Computed values

Compound; Space group; System; Theory; Result
SSe2Y3; Immm, orthorhombic; -; r2SCAN; total magnetic moment per atom 0.00 μB per atom
potassium copper telluride (KCuTe4); P212121, orthorhombic; -; r2SCAN; total magnetic moment per atom 0.00 μB per atom
AgAl4; R-3m; -; G0W0@r²SCAN; "inelastic lifetime τ of 2 eV electrons in the G0W0 approximation 12.6 fs; G0W0 electron inelastic mean free path at 2 eV 15.7 nm; G0W0 electron inelastic mean free path at 5 eV 3.7 nm; hot-hole lifetime at 2 eV (G0W0) 11.1 fs; G0W0 hole inelastic mean free path at 2 eV 11.5 nm"
NaSrHgBi; P4/nmm; -; AMSET without the carriers' screening of phonons (r²SCAN's bands fitted to HSE06's, with spin-orbit coupling); "hole mobility at 300 K (AMSET) 152 cm²/(V s); (S²σ)_max for hole doping (AMSET, T = 300 K) 91.1 μW/(cm K²); p-type Seebeck coefficient S (10¹⁹ cm⁻³, 300 K, AMSET) 380 uV/K; ZT_max (p-type, T = 300 K, κph assumed) 1.13; hole mobility μh at 300 K along the second-highest-mobility axis (AMSET) 118 cm²/(V s); intrinsic hole–polar-phonon scattering rate at 300 K 32.1 per ps"
palladium phosphide (PdP2); Pa-3, cubic; temperature: 600, bands: hse06, doping: 21; Boltzmann transport with scattering in proportion to the density of states (r²SCAN's bands fitted to HSE06's, with spin-orbit coupling); "Seebeck coefficient α with DOS-proportional scattering at an n-type doping level of 10²¹ cm⁻³ and 600 K -22 uV/K; thermopower at 600 K for hole doping of 10²¹ cm⁻³ in the DOS scattering model 27 uV/K"
InS3Sb; Pnma, orthorhombic; -; HSE06; calculated VBM–CBM gap 2.13 eV
sodium silver copper oxide (Na2AgCu3O6); C2/m, monoclinic; -; r²SCAN+U; "ρ_calc 5.28 g/cc; decomposition energy (negative if stable) 29 meV atom⁻¹"
calcium copper nickel oxide (CaCuNiO4); Pnma, orthorhombic; -; r2SCAN; "G 71 GPa; elastic modulus 189 GPa"